Simulation summary

With HSE06, we obtain for C substituting for O, with F added, near the a-HfO₂/a-InGaZnO₄ interface (0.9 Å into the amorphous InGaZnO4 from interface 1) (remark: one site in one model; this method missed its lab check) a C-13 Fermi-contact coupling constant of the atom with the highest spin density, charge state 0 of 52.8 MHz. Calculations on the C_Si–H complex near the interface between SiO₂ and the polar faces of 4H-SiC (1.4 Å into the 4H-SiC from interface 2, the C face, (000-1), of 4H-SiC against SiO2) with HSE06 (remark: one site in one model; its depth differs with its charge; this method missed its lab check) yield a C-13 Fermi-contact coupling constant of the atom with the highest spin density, charge state +2 of 129.0 MHz.